Relaxed structures from a DFT study of these cases:
- tricarbonyl(trimethylenemethane)ruthenium adsorbed on a full inhibitor layer of 1,2-ethanedithiol (bound by ethanedithiol + NH2* → C2H5S2* + NH3; 3.4 per nm²) on amorphous Si3N4 with 4.3 NH2 and 4.3 NH per nm²
- the reaction [C2H5S2]* + Ru(tmm)(CO)3 → [C2H5S2]Ru(tmm)(CO)2* + CO (Ru(tmm)(CO)3 = tricarbonyl(trimethylenemethane)ruthenium) at a full inhibitor layer of 1,2-ethanedithiol (bound by ethanedithiol + NH2* → C2H5S2* + NH3; 3.4 per nm²) on amorphous Si3N4 with 4.3 NH2 and 4.3 NH per nm²
- the reaction N-H* + Ru(tmm)(CO)3 → N-Ru(CO)3(tmm·H)* (Ru(tmm)(CO)3 = tricarbonyl(trimethylenemethane)ruthenium) at a full inhibitor layer of 1,2-ethanedithiol (bound by ethanedithiol + NH2* → C2H5S2* + NH3; 3.4 per nm²) on amorphous Si3N4 with 4.3 NH2 and 4.3 NH per nm²
- the reaction Ru(tmm)(CO)3 → Ru(tmm)(CO)2* + CO (Ru(tmm)(CO)3 = tricarbonyl(trimethylenemethane)ruthenium) at a full inhibitor layer of 1,2-ethanedithiol (bound by ethanedithiol + NH2* → C2H5S2* + NH3; 3.4 per nm²) on amorphous Si3N4 with 4.3 NH2 and 4.3 NH per nm²
- tricarbonyl(trimethylenemethane)ruthenium adsorbed on a full inhibitor layer of 1,2-ethanedithiol (bound by ethanedithiol + NH2* → C2H5S2* + NH3; 3.4 per nm²), less one molecule per cell, on amorphous Si3N4 with 4.3 NH2 and 4.3 NH per nm²
- the reaction N-H* + Ru(tmm)(CO)3 → N-Ru(CO)3(tmm·H)* (Ru(tmm)(CO)3 = tricarbonyl(trimethylenemethane)ruthenium) at a full inhibitor layer of 1,2-ethanedithiol (bound by ethanedithiol + NH2* → C2H5S2* + NH3; 3.4 per nm²), less one molecule per cell, on amorphous Si3N4 with 4.3 NH2 and 4.3 NH per nm²
- the reaction [C2H5S2]* + Ru(tmm)(CO)3 → [C2H5S2]Ru(tmm)(CO)2* + CO (Ru(tmm)(CO)3 = tricarbonyl(trimethylenemethane)ruthenium) at a full inhibitor layer of 1,2-ethanedithiol (bound by ethanedithiol + NH2* → C2H5S2* + NH3; 3.4 per nm²), less one molecule per cell, on amorphous Si3N4 with 4.3 NH2 and 4.3 NH per nm²
- the reaction Ru(tmm)(CO)3 → Ru(tmm)(CO)2* + CO (Ru(tmm)(CO)3 = tricarbonyl(trimethylenemethane)ruthenium) at a full inhibitor layer of 1,2-ethanedithiol (bound by ethanedithiol + NH2* → C2H5S2* + NH3; 3.4 per nm²), less one molecule per cell, on amorphous Si3N4 with 4.3 NH2 and 4.3 NH per nm²

They can include metastable forms and reference structures, such as a clean host or a free molecule. Learned potentials proposed many of the starting structures, and made any amorphous part.

A slab (C15H46N42O3RuS8Si31), relaxed in r2SCAN+rVV10 with the first 39 atoms held:
146
Lattice="10.7284 0 0 0.5929 10.8538 0 0 0 30" pbc="T T F"
H 2.188 4.547 6
H 5.754 2.33 6.18
H 10.494 4.261 6.169
H 3.997 7.335 6.398
H 6.981 8.052 6.417
H 3.483 2.948 6.589
H 6.258 10.457 6.727
H 5.228 4.859 6.786
Si 1.007 4.577 6.898
H 1.956 8.568 7.009
H 10.335 1.802 7.178
N 3.734 6.919 7.282
Si 5.192 1.868 7.478
N 3.711 2.662 7.536
N 8.811 6.255 7.483
H 2.967 10.382 7.474
N 5.474 0.144 7.553
H 8.732 0.884 7.606
H 11.187 8.916 7.608
N 0.959 6.191 7.706
Si 7.428 7.49 7.714
N 8.138 0.096 7.828
Si 4.791 5.75 7.882
Si 2.231 7.385 7.867
N 10.335 8.554 8.019
N 1.193 3.546 8.275
Si 10.277 6.88 8.401
N 3.258 10.443 8.433
Si 10.619 2.415 8.501
N 6.178 6.616 8.522
Si 6.697 0.455 8.707
N 6.376 2.136 8.839
Si 2.889 3.427 8.774
Si 9.291 9.658 8.783
Si 8.696 4.95 8.914
N 7.897 8.588 8.904
N 9.094 3.269 8.985
N 3.942 4.813 9.137
N 2.371 7.853 9.543
Si 2.248 0.797 9.607
N 0.529 1.138 9.572
Si 3.474 9.261 9.633
Si 7.486 3.036 9.836
N 9.81 5.957 9.79
N 7.27 4.743 9.885
N 3.067 2.267 9.997
N 4.976 8.644 10.023
Si 6.637 8.916 10.038
Si 6.428 6.206 10.217
N 7.11 10.527 10.341
N 9.65 10.499 10.314
Si 3.923 5.111 10.82
N 3.394 10.563 10.793
Si 10.522 0.244 10.914
Si 1.954 7.091 11.117
N 7.062 7.589 11.084
N 2.293 5.358 11.242
N 5.015 6.297 11.246
N 7.751 2.481 11.469
Si 10.051 5.765 11.459
Si 8.434 10.293 11.504
Si 3.656 2.451 11.609
N 4.627 3.811 11.645
Si 4.679 7.952 11.631
N 0.954 9.672 11.655
N 11.11 7.064 11.792
N 10.574 4.141 11.857
N 4.738 1.245 12.15
N 3.024 8.013 12.15
Si 4.345 10.703 12.224
N 10.449 1.375 12.271
Si 9.422 2.816 12.287
Si 1.502 4.277 12.391
N 8.958 8.843 12.398
Si 6.44 1.713 12.506
N 8.712 5.997 12.5
Si 7.927 7.479 12.536
Si 10.648 8.572 12.535
N 2.23 2.701 12.587
H 4.921 4.088 12.577
N 5.266 9.295 12.589
N 7.389 0.355 12.869
Si 2.101 9.353 12.931
Si 1.245 1.397 13.198
H 8.574 5.239 13.173
N 2.331 0.001 13.294
H 5.464 9.118 13.568
H 7.949 10.691 13.732
N 8.951 3.429 13.812
N 0.862 8.783 13.98
S 1.82 5.331 14.295
S 6.057 2.705 14.413
H 8.234 2.995 14.38
H 9.735 3.73 14.379
S 6.998 7.657 14.484
H 5.452 0.36 14.686
H 3.421 7.867 14.724
H 5.668 5.653 14.799
H 2.984 3.318 14.948
H 9.289 1.268 14.957
H 7.399 5.31 14.951
H 3.726 9.623 14.992
S 0.814 2.027 15.188
C 6.614 6.022 15.199
C 5.252 1.272 15.252
H 4.171 1.424 15.262
C 2.846 4.289 15.419
H 3.834 4.753 15.477
C 3.622 8.65 15.462
O 8.583 10.035 15.635
C 10.197 6.694 15.745
C 9.551 9.426 15.702
C 9.967 1.383 15.801
O 9.62 5.71 15.83
H 4.578 8.408 15.929
Ru 11.073 8.371 16.058
H 10.159 0.413 16.244
H 2.133 10.739 16.342
C 2.591 8.668 16.538
H 6.89 0.993 16.619
H 9.568 3.374 16.598
H 2.702 6.58 16.571
C 5.817 1.147 16.653
C 6.54 6.242 16.704
H 1.177 3.981 16.779
C 2.251 4.153 16.821
C 9.413 2.328 16.861
H 6.213 9.655 16.888
C 1.898 9.84 16.901
H 2.707 1.825 17.03
H 8.334 2.198 16.95
H 7.439 6.757 17.048
H 5.689 6.872 16.97
C 2.223 7.421 17.045
H 5.618 2.044 17.233
H 5.261 4.308 17.329
H 2.41 5.041 17.423
S 5.658 10.649 17.605
S 6.491 4.722 17.693
S 3.044 2.861 17.823
C 10.459 8.262 17.838
H 1.571 10.002 17.921
H 1.905 7.277 18.07
H 0.604 2.287 18.321
S 10.028 2.02 18.545
O 10.038 8.218 18.899

A slab (C15H46N42O3RuS8Si31), relaxed in r2SCAN+rVV10 with the first 39 atoms held:
146
Lattice="10.7284 0 0 0.5929 10.8538 0 0 0 30" pbc="T T F"
H 2.188 4.547 6
H 5.754 2.33 6.18
H 10.494 4.261 6.169
H 3.997 7.335 6.398
H 6.981 8.052 6.417
H 3.483 2.948 6.589
H 6.258 10.457 6.727
H 5.228 4.859 6.786
Si 1.007 4.577 6.898
H 1.956 8.568 7.009
H 10.335 1.802 7.178
N 3.734 6.919 7.282
Si 5.192 1.868 7.478
N 3.711 2.662 7.536
N 8.811 6.255 7.483
H 2.967 10.382 7.474
N 5.474 0.144 7.553
H 8.732 0.884 7.606
H 11.187 8.916 7.608
N 0.959 6.191 7.706
Si 7.428 7.49 7.714
N 8.138 0.096 7.828
Si 4.791 5.75 7.882
Si 2.231 7.385 7.867
N 10.335 8.554 8.019
N 1.193 3.546 8.275
Si 10.277 6.88 8.401
N 3.258 10.443 8.433
Si 10.619 2.415 8.501
N 6.178 6.616 8.522
Si 6.697 0.455 8.707
N 6.376 2.136 8.839
Si 2.889 3.427 8.774
Si 9.291 9.658 8.783
Si 8.696 4.95 8.914
N 7.897 8.588 8.904
N 9.094 3.269 8.985
N 3.942 4.813 9.137
N 2.371 7.853 9.543
Si 2.253 0.796 9.613
N 0.535 1.147 9.572
Si 3.481 9.26 9.637
Si 7.49 3.032 9.845
N 9.798 5.956 9.775
N 7.274 4.742 9.894
N 3.077 2.262 9.994
N 4.983 8.653 10.043
Si 6.646 8.913 10.044
Si 6.425 6.202 10.219
N 7.104 10.528 10.347
N 9.644 10.529 10.32
Si 3.932 5.091 10.821
N 3.406 10.564 10.807
Si 10.522 0.278 10.915
Si 1.968 7.071 11.099
N 7.04 7.587 11.102
N 5.008 6.287 11.231
N 2.313 5.345 11.281
Si 10.038 5.764 11.436
N 7.765 2.468 11.481
Si 8.425 10.318 11.514
Si 3.663 2.45 11.608
N 4.656 3.79 11.609
Si 4.706 7.936 11.641
N 0.955 9.697 11.627
N 11.1 7.082 11.68
N 10.528 4.117 11.786
N 3.033 7.99 12.147
N 4.739 1.25 12.198
Si 4.362 10.695 12.248
N 10.489 1.374 12.297
Si 9.429 2.791 12.294
Si 1.436 4.259 12.353
Si 10.63 8.564 12.413
N 8.948 8.844 12.363
Si 6.445 1.733 12.548
H 5.021 4.064 12.518
N 8.752 6.029 12.526
N 2.233 2.716 12.575
Si 7.903 7.485 12.568
N 5.263 9.269 12.645
N 7.386 0.363 12.904
Si 2.124 9.349 12.852
H 8.59 5.26 13.176
Si 1.291 1.411 13.257
N 2.937 10.817 13.323
H 5.258 9.087 13.647
H 7.908 10.667 13.753
N 9.028 3.346 13.863
N 0.851 8.754 13.869
H 3.478 6.16 14.134
S 6.133 2.948 14.334
S 1.274 5.206 14.274
H 8.39 2.822 14.447
H 9.856 3.555 14.416
S 6.769 7.436 14.409
H 3.542 4.415 14.478
H 1.016 8.013 14.543
H 3.878 2.078 14.561
H 5.288 0.027 14.747
C 3.039 5.353 14.727
H 9.197 0.764 14.754
H 7.664 5.206 14.832
C 4.767 2.081 15.188
S 1.013 1.979 15.304
C 7.538 6.107 15.426
H 9.6 6.786 15.355
H 9.588 9.208 15.408
C 5.154 0.685 15.608
H 1.161 10.455 15.587
C 9.413 0.624 15.813
H 2.871 0.233 15.916
C 0.179 0.517 16.033
H 4.562 2.693 16.07
C 8.832 6.536 16.09
H 6.09 0.668 16.168
C 3.197 5.629 16.211
H 6.78 5.897 16.182
H 10.272 4.623 16.321
H 8.996 1.471 16.364
H 4.262 5.734 16.435
S 9.105 10.004 16.376
H 8.66 7.412 16.716
S 4.518 10.75 16.698
H 2.799 4.811 16.812
S 2.426 7.182 16.779
H 0.433 0.531 17.095
H 1.229 6.654 17.118
S 9.505 5.268 17.22
H 6.185 2.339 17.767
C 5.581 7.56 18.151
O 1.52 3.153 18.307
C 2.343 2.349 18.404
C 5.46 2.574 18.541
H 5.192 3.621 18.626
H 6.41 0.076 18.764
Ru 3.733 1.132 18.757
O 5.431 8.067 19.144
C 5.711 0.38 19.536
C 3.226 10.661 19.538
C 5.453 1.771 19.723
O 2.575 9.883 20.077
H 6.218 10.567 20.384
C 4.384 2.066 20.634
H 4.071 3.096 20.752
H 4.252 1.433 21.503

A slab (C14H46N42O2RuS8Si31), relaxed in r2SCAN+rVV10 with the first 39 atoms held:
144
Lattice="10.7284 0 0 0.5929 10.8538 0 0 0 30" pbc="T T F"
H 2.188 4.547 6
H 5.754 2.33 6.18
H 10.494 4.261 6.169
H 3.997 7.335 6.398
H 6.981 8.052 6.417
H 3.483 2.948 6.589
H 6.258 10.457 6.727
H 5.228 4.859 6.786
Si 1.007 4.577 6.898
H 1.956 8.568 7.009
H 10.335 1.802 7.178
N 3.734 6.919 7.282
Si 5.192 1.868 7.478
N 3.711 2.662 7.536
N 8.811 6.255 7.483
H 2.967 10.382 7.474
N 5.474 0.144 7.553
H 8.732 0.884 7.606
H 11.187 8.916 7.608
N 0.959 6.191 7.706
Si 7.428 7.49 7.714
N 8.138 0.096 7.828
Si 4.791 5.75 7.882
Si 2.231 7.385 7.867
N 10.335 8.554 8.019
N 1.193 3.546 8.275
Si 10.277 6.88 8.401
N 3.258 10.443 8.433
Si 10.619 2.415 8.501
N 6.178 6.616 8.522
Si 6.697 0.455 8.707
N 6.376 2.136 8.839
Si 2.889 3.427 8.774
Si 9.291 9.658 8.783
Si 8.696 4.95 8.914
N 7.897 8.588 8.904
N 9.094 3.269 8.985
N 3.942 4.813 9.137
N 2.371 7.853 9.543
Si 2.255 0.797 9.613
N 0.537 1.148 9.572
Si 3.481 9.26 9.636
Si 7.489 3.032 9.847
N 9.798 5.955 9.775
N 7.273 4.742 9.893
N 3.079 2.263 9.995
N 4.983 8.653 10.042
Si 6.646 8.913 10.044
Si 6.425 6.202 10.219
N 7.104 10.528 10.347
N 9.644 10.532 10.318
Si 3.933 5.09 10.821
N 3.406 10.563 10.806
Si 10.522 0.281 10.914
Si 1.968 7.07 11.098
N 7.039 7.587 11.102
N 5.007 6.287 11.231
N 2.313 5.344 11.281
Si 10.039 5.763 11.436
N 7.762 2.473 11.485
Si 8.426 10.318 11.512
Si 3.664 2.45 11.61
N 4.658 3.791 11.613
Si 4.704 7.936 11.639
N 0.955 9.697 11.621
N 11.1 7.082 11.679
N 10.529 4.118 11.788
N 3.031 7.991 12.145
N 4.74 1.249 12.197
Si 4.362 10.694 12.246
N 10.489 1.375 12.298
Si 9.428 2.793 12.296
Si 1.437 4.261 12.354
Si 10.63 8.564 12.409
N 8.948 8.844 12.358
H 5.014 4.067 12.526
N 8.752 6.027 12.526
Si 6.445 1.732 12.554
N 2.234 2.718 12.575
Si 7.905 7.485 12.565
N 5.258 9.265 12.648
Si 2.122 9.351 12.847
N 7.39 0.361 12.901
H 8.592 5.26 13.177
Si 1.291 1.416 13.258
N 2.934 10.819 13.319
H 5.236 9.078 13.649
H 7.93 10.67 13.754
N 9.027 3.345 13.866
N 0.849 8.76 13.865
H 3.475 6.168 14.112
S 1.276 5.209 14.273
H 8.381 2.823 14.444
S 6.128 2.913 14.364
H 9.856 3.538 14.422
S 6.781 7.442 14.413
H 3.548 4.433 14.511
H 1.016 8.027 14.548
H 5.312 0.004 14.571
H 3.871 2.064 14.659
C 3.039 5.377 14.728
H 9.204 0.772 14.771
H 7.653 5.205 14.855
C 4.797 1.994 15.229
S 1.023 1.985 15.305
H 9.63 6.754 15.302
C 7.557 6.119 15.435
H 9.611 9.215 15.404
C 5.177 0.559 15.5
H 1.175 10.46 15.587
H 2.902 0.008 15.713
C 9.429 0.626 15.827
C 0.197 0.522 16.036
H 6.112 0.478 16.053
C 8.875 6.536 16.061
H 4.662 2.534 16.171
C 3.189 5.698 16.205
H 6.815 5.929 16.212
H 10.28 4.598 16.298
H 9.013 1.467 16.386
H 4.252 5.82 16.426
S 9.139 9.995 16.391
S 4.543 10.49 16.483
S 2.4 7.253 16.738
H 8.737 7.426 16.674
H 2.805 4.891 16.828
H 0.459 0.532 17.095
H 1.208 6.719 17.084
S 9.55 5.28 17.201
H 6.411 1.37 18.072
C 2.631 2.127 18.348
O 2.009 3.099 18.284
Ru 3.687 0.606 18.661
H 6.669 9.867 18.748
C 5.672 1.658 18.814
H 5.611 2.719 19.027
C 2.831 10.335 19.129
O 1.949 9.689 19.483
C 5.962 10.208 19.496
C 5.372 0.733 19.862
H 5.646 9.473 20.225
C 4.283 1.133 20.708
H 4.17 2.182 20.949
H 3.926 0.437 21.457

A slab (C13H43N43O3RuS6Si31), relaxed in r2SCAN+rVV10 with the first 39 atoms held:
140
Lattice="10.7284 0 0 0.5929 10.8538 0 0 0 27.5" pbc="T T F"
H 2.188 4.547 6
H 5.754 2.33 6.18
H 10.494 4.261 6.169
H 3.997 7.335 6.398
H 6.981 8.052 6.417
H 3.483 2.948 6.589
H 6.258 10.457 6.727
H 5.228 4.859 6.786
Si 1.007 4.577 6.898
H 1.956 8.568 7.009
H 10.335 1.802 7.178
N 3.734 6.919 7.282
Si 5.192 1.868 7.478
N 3.711 2.662 7.536
N 8.811 6.255 7.483
H 2.967 10.382 7.474
N 5.474 0.144 7.553
H 8.732 0.884 7.605
H 11.187 8.916 7.608
N 0.959 6.191 7.706
Si 7.428 7.49 7.714
N 8.138 0.096 7.828
Si 4.791 5.75 7.882
Si 2.231 7.385 7.867
N 10.335 8.554 8.019
N 1.193 3.546 8.275
Si 10.277 6.88 8.401
N 3.258 10.443 8.433
Si 10.619 2.415 8.501
N 6.178 6.616 8.522
Si 6.697 0.455 8.707
N 6.376 2.136 8.839
Si 2.889 3.427 8.774
Si 9.291 9.658 8.783
Si 8.696 4.95 8.914
N 7.897 8.588 8.904
N 9.094 3.269 8.985
N 3.942 4.813 9.137
N 2.371 7.853 9.543
Si 2.256 0.797 9.613
N 0.536 1.14 9.562
Si 3.482 9.261 9.636
Si 7.499 3.029 9.842
N 9.799 5.958 9.782
N 7.275 4.742 9.896
N 3.071 2.263 10
N 4.982 8.649 10.04
Si 6.643 8.916 10.04
Si 6.42 6.199 10.216
N 7.099 10.53 10.343
N 9.642 10.527 10.315
Si 3.923 5.09 10.824
N 3.413 10.564 10.805
Si 10.522 0.274 10.902
Si 1.961 7.063 11.101
N 7.036 7.588 11.097
N 5.005 6.285 11.232
N 2.293 5.334 11.27
Si 10.027 5.763 11.445
N 7.793 2.469 11.465
Si 8.421 10.339 11.511
Si 3.652 2.447 11.624
N 4.627 3.791 11.609
Si 4.703 7.935 11.638
N 0.953 9.692 11.623
N 11.098 7.069 11.719
N 10.506 4.128 11.828
N 3.032 7.983 12.142
N 4.736 1.264 12.237
Si 4.375 10.702 12.247
N 10.49 1.366 12.277
Si 9.431 2.767 12.299
Si 1.432 4.247 12.36
Si 10.629 8.573 12.422
N 8.947 8.857 12.36
Si 6.453 1.775 12.549
H 5.105 4 12.485
N 8.742 6.044 12.542
N 2.207 2.697 12.582
Si 7.898 7.509 12.557
N 5.265 9.268 12.64
Si 2.131 9.343 12.837
N 7.388 0.392 12.89
H 8.491 5.276 13.153
Si 1.271 1.373 13.254
N 2.941 10.81 13.307
H 5.261 9.112 13.646
H 7.878 10.69 13.727
N 6.19 2.906 13.807
N 9.056 3.191 13.934
N 0.869 8.742 13.872
H 6.998 3.366 14.205
S 1.347 5.166 14.319
H 9.81 3.683 14.408
H 3.764 5.133 14.434
S 6.774 7.488 14.41
H 8.753 2.437 14.541
H 5.502 2.674 14.509
H 1.026 7.927 14.457
H 3.038 3.564 14.87
C 2.962 4.647 14.997
H 7.63 5.273 14.965
H 9.692 6.666 15.067
S 0.764 1.709 15.322
H 3.01 0.813 15.499
C 7.611 6.241 15.465
H 8.524 9.608 15.47
H 1.824 9.81 15.76
H 6.242 10.443 15.806
C 9.001 6.647 15.912
C 8.905 10.47 16.009
H 9.977 10.625 15.965
C 7.456 0.752 16.164
C 2.155 0.853 16.171
C 6.067 0.445 16.323
H 6.936 6.147 16.317
H 9.004 7.634 16.374
C 3.034 5.017 16.465
H 5.377 1.244 16.572
H 3.036 6.099 16.603
C 2.329 10.308 16.588
H 2.415 1.471 17.033
C 7.957 1.784 17.017
H 9.022 1.984 17.027
H 2.193 4.584 17.007
S 3.731 9.213 16.98
S 4.602 4.324 17.108
S 9.715 5.435 17.07
H 7.31 2.619 17.262
H 1.637 10.334 17.43
H 4.207 9.895 18.036
Ru 7.977 10.712 18.037
H 8.859 5.69 18.076
C 7.322 8.933 18.242
O 6.917 7.864 18.336
H 4.473 4.755 18.373
C 9.587 10.494 19.048
C 6.325 0.658 19.416
O 10.574 10.388 19.617
O 5.672 1.168 20.205

A slab (C13H43N43O3RuS6Si31), relaxed in r2SCAN+rVV10 with the first 39 atoms held:
140
Lattice="10.7284 0 0 0.5929 10.8538 0 0 0 27.5" pbc="T T F"
H 2.188 4.547 6
H 5.754 2.33 6.18
H 10.494 4.261 6.169
H 3.997 7.335 6.398
H 6.981 8.052 6.417
H 3.483 2.948 6.589
H 6.258 10.457 6.727
H 5.228 4.859 6.786
Si 1.007 4.577 6.898
H 1.956 8.568 7.009
H 10.335 1.802 7.178
N 3.734 6.919 7.282
Si 5.192 1.868 7.478
N 3.711 2.662 7.536
N 8.811 6.255 7.483
H 2.967 10.382 7.474
N 5.474 0.144 7.553
H 8.732 0.884 7.605
H 11.187 8.916 7.608
N 0.959 6.191 7.706
Si 7.428 7.49 7.714
N 8.138 0.096 7.828
Si 4.791 5.75 7.882
Si 2.231 7.385 7.867
N 10.335 8.554 8.019
N 1.193 3.546 8.275
Si 10.277 6.88 8.401
N 3.258 10.443 8.433
Si 10.619 2.415 8.501
N 6.178 6.616 8.522
Si 6.697 0.455 8.707
N 6.376 2.136 8.839
Si 2.889 3.427 8.774
Si 9.291 9.658 8.783
Si 8.696 4.95 8.914
N 7.897 8.588 8.904
N 9.094 3.269 8.985
N 3.942 4.813 9.137
N 2.371 7.853 9.543
Si 2.256 0.796 9.615
N 0.535 1.143 9.567
Si 3.485 9.261 9.634
Si 7.497 3.028 9.843
N 9.801 5.958 9.782
N 7.275 4.74 9.895
N 3.066 2.266 10.003
N 4.983 8.642 10.032
Si 6.644 8.915 10.041
Si 6.422 6.199 10.215
N 7.099 10.53 10.344
N 9.638 10.532 10.317
Si 3.923 5.093 10.822
N 3.421 10.563 10.802
Si 10.516 0.278 10.904
Si 1.967 7.066 11.102
N 7.041 7.585 11.094
N 5.008 6.284 11.233
N 2.297 5.337 11.272
Si 10.038 5.766 11.443
N 7.785 2.465 11.468
Si 8.418 10.339 11.515
Si 3.657 2.445 11.622
N 4.627 3.794 11.61
Si 4.705 7.935 11.634
N 0.956 9.696 11.616
N 11.105 7.074 11.72
N 10.524 4.128 11.822
N 3.036 7.987 12.144
N 4.742 1.262 12.22
Si 4.379 10.703 12.247
N 10.478 1.37 12.286
Si 9.424 2.788 12.29
Si 1.441 4.253 12.369
Si 10.633 8.577 12.421
N 8.951 8.856 12.356
H 5.084 4.016 12.49
N 8.752 6.04 12.535
Si 7.909 7.502 12.548
Si 6.447 1.769 12.556
N 2.217 2.699 12.594
N 5.279 9.272 12.617
Si 2.135 9.353 12.832
N 7.383 0.384 12.907
Si 1.276 1.378 13.247
H 8.549 5.277 13.174
N 2.945 10.811 13.301
H 5.392 9.146 13.619
H 7.821 10.655 13.722
N 6.192 2.862 13.843
N 9.002 3.311 13.886
N 0.87 8.77 13.87
H 6.858 3.564 14.117
S 1.386 5.175 14.329
H 9.828 3.598 14.411
S 6.766 7.458 14.386
H 8.494 2.646 14.454
H 5.458 2.717 14.521
H 3.318 3.755 14.469
H 1.02 7.996 14.506
H 9.424 0.793 14.663
H 3.756 5.462 14.684
C 3.034 4.687 14.959
H 9.766 6.983 14.971
H 7.874 5.411 15.122
O 4.795 0.412 15.271
S 0.812 1.763 15.301
H 3.649 8.086 15.264
C 7.763 6.419 15.524
C 10.026 0.758 15.571
H 10.879 10.568 15.743
C 9.118 7.018 15.848
H 7.06 1.283 15.938
H 2.136 9.85 16.061
H 9.033 8.056 16.17
C 5.056 10.628 16.166
C 3.822 7.814 16.3
H 7.142 6.351 16.418
C 2.991 4.479 16.461
H 4.399 6.912 16.465
H 9.197 2.435 16.684
H 2.351 3.633 16.705
C 9.289 1.35 16.76
S 7.633 0.622 16.961
S 4.707 4.106 16.991
H 2.627 5.368 16.976
S 10 6.044 17.111
C 2.311 9.517 17.076
C 2.877 8.223 17.293
Ru 4.487 9.51 17.591
H 9.82 1.142 17.691
H 1.68 9.948 17.844
C 6.197 8.784 18.05
H 4.407 3.485 18.143
H 9.229 6.432 18.143
O 7.192 8.288 18.326
C 3.264 7.939 18.639
H 3.812 7.026 18.84
C 3.833 0.046 18.905
H 2.656 8.324 19.448
O 3.763 0.899 19.666

A slab (C13H43N43O3RuS6Si31), relaxed in r2SCAN+rVV10 with the first 39 atoms held:
140
Lattice="10.7284 0 0 0.5929 10.8538 0 0 0 27.5" pbc="T T F"
H 2.188 4.547 6
H 5.754 2.33 6.18
H 10.494 4.261 6.169
H 3.997 7.335 6.398
H 6.981 8.052 6.417
H 3.483 2.948 6.589
H 6.258 10.457 6.727
H 5.228 4.859 6.786
Si 1.007 4.577 6.898
H 1.956 8.568 7.009
H 10.335 1.802 7.178
N 3.734 6.919 7.282
Si 5.192 1.868 7.478
N 3.711 2.662 7.536
N 8.811 6.255 7.483
H 2.967 10.382 7.474
N 5.474 0.144 7.553
H 8.732 0.884 7.605
H 11.187 8.916 7.608
N 0.959 6.191 7.706
Si 7.428 7.49 7.714
N 8.138 0.096 7.828
Si 4.791 5.75 7.882
Si 2.231 7.385 7.867
N 10.335 8.554 8.019
N 1.193 3.546 8.275
Si 10.277 6.88 8.401
N 3.258 10.443 8.433
Si 10.619 2.415 8.501
N 6.178 6.616 8.522
Si 6.697 0.455 8.707
N 6.376 2.136 8.839
Si 2.889 3.427 8.774
Si 9.291 9.658 8.783
Si 8.696 4.95 8.914
N 7.897 8.588 8.904
N 9.094 3.269 8.985
N 3.942 4.813 9.137
N 2.371 7.853 9.543
Si 2.257 0.798 9.613
N 0.537 1.137 9.557
Si 3.482 9.261 9.636
Si 7.499 3.029 9.84
N 9.798 5.961 9.783
N 7.275 4.742 9.894
N 3.065 2.267 10.007
N 4.982 8.649 10.039
Si 6.644 8.916 10.039
Si 6.42 6.199 10.216
N 7.099 10.531 10.343
N 9.643 10.526 10.312
Si 3.921 5.09 10.825
N 3.415 10.564 10.805
Si 10.522 0.27 10.895
Si 1.964 7.061 11.102
N 7.034 7.589 11.098
N 5.006 6.283 11.232
N 2.291 5.332 11.268
Si 10.031 5.758 11.444
N 7.793 2.467 11.46
Si 8.422 10.34 11.509
Si 3.648 2.447 11.632
N 4.621 3.793 11.616
Si 4.705 7.934 11.638
N 0.955 9.69 11.62
N 11.104 7.06 11.733
N 10.516 4.124 11.818
N 3.035 7.984 12.141
N 4.736 1.264 12.238
Si 4.377 10.702 12.248
N 10.488 1.366 12.263
Si 9.433 2.771 12.288
Si 1.44 4.248 12.372
Si 10.632 8.572 12.422
N 8.953 8.856 12.352
Si 6.455 1.776 12.547
H 5.105 4 12.488
N 8.739 6.038 12.532
N 2.208 2.697 12.606
Si 7.905 7.509 12.552
N 5.266 9.267 12.641
Si 2.134 9.342 12.836
N 7.389 0.393 12.889
Si 1.258 1.364 13.248
H 8.503 5.278 13.158
N 2.941 10.811 13.307
H 5.266 9.112 13.647
H 7.88 10.691 13.726
N 6.196 2.916 13.8
N 9.058 3.204 13.92
N 0.871 8.745 13.872
H 7.016 3.374 14.177
S 1.318 5.204 14.321
H 9.807 3.713 14.386
S 6.808 7.506 14.419
H 8.759 2.457 14.537
H 5.537 2.673 14.528
H 1.03 7.935 14.463
H 4.36 5.432 14.706
H 2.859 3.454 14.913
H 7.697 5.308 14.991
H 9.747 6.746 15.016
S 0.667 1.646 15.296
C 2.572 4.398 15.374
H 2.943 0.839 15.53
C 7.685 6.286 15.473
H 8.471 9.607 15.479
C 3.784 5.271 15.62
H 1.792 9.789 15.765
H 6.207 10.469 15.806
C 9.083 6.703 15.88
H 3.518 6.248 16.026
C 8.868 10.468 16.007
H 9.941 10.607 15.958
C 7.433 0.762 16.156
C 2.072 0.853 16.182
C 6.041 0.47 16.317
H 2.06 4.174 16.312
H 7.038 6.204 16.347
H 9.089 7.678 16.367
H 5.361 1.281 16.554
C 2.282 10.295 16.597
S 4.932 4.436 16.771
H 2.291 1.483 17.047
C 7.945 1.793 17.003
H 9.012 1.98 17.012
S 9.846 5.467 16.981
S 3.705 9.231 16.991
H 7.308 2.637 17.241
H 1.584 10.303 17.435
H 4.111 4.429 17.835
H 9.01 5.67 18.016
Ru 7.946 10.735 18.033
H 4.159 9.913 18.057
C 7.299 8.952 18.242
O 6.906 7.878 18.333
C 9.556 10.527 19.046
C 6.282 0.687 19.398
O 10.546 10.43 19.612
O 5.613 1.203 20.17
